First-principles data

AgVO(AsO4) (P21/c) by r2SCAN+U shifted to the HSE06 gap → refractive index n (λ → ∞) 2.06, clamped-ion dielectric permittivity ε(∞) 4.26, optical constant n at 589 nm 2.14, Δn (long-wavelength limit) 0.204, birefringence at 589 nm 0.244, Abbe's number 15